Simulation summary

| Crystal | System | Functional | Remark | Result |
|---|---|---|---|---|
| hydroxylated (101) surface of α-cristobalite SiO2, 4.9 OH nm⁻², all single silanols | reaction O-GaEt2* + H2O → O-GaEt(OH)* + C2H6 (co-reactant's ligand exchange; following O-H* + GaEt3 → O-GaEt2* + C2H6; the grafted Ga is bonded to one O and one OH of the surface), lateral cell area of 1.63 nm² | transition-state theory on r2SCAN+rVV10 | this method missed its lab check on barriers | log10 of the rate constant in s⁻¹ from the adsorbed state at 400 °C 4.3 |
| Si0.5Ge0.5(100)-(2×1) with one F per dimer atom | etch step (*Ge)2(*SiF)GeF → the surface without it + GeF2(g) (GeF2 leaving, with its neighbour's F), A = 1.22 nm² per surface cell | transition-state theory on RPBE//r2SCAN+rVV10 | r2SCAN+rVV10 missed its lab check on barriers; for the first to leave a perfect terrace; one random arrangement of the alloy; the products lie above the transition state | log10(k [s⁻¹]) of the activated step at 25 °C -48.6; log10(k [s⁻¹]) of the activated step at 250 °C -21.4; log10(k [s⁻¹]) of the activated step at 600 °C -7.0 |
| OH/H-terminated Si(100)-(2×1), one of each per dimer, with all OH groups on the same side of the dimer row | reaction O-H* + MoO2Cl2 → O-MoO2Cl* + HCl (first ligand exchange), lateral cell area of 1.18 nm² | transition-state theory on r2SCAN+rVV10 | this method missed its lab check on barriers | log10 of the rate constant in s⁻¹ from the adsorbed state at 300 °C 7.8; log10 of the rate constant in s⁻¹ from the adsorbed state at 400 °C 8.5 |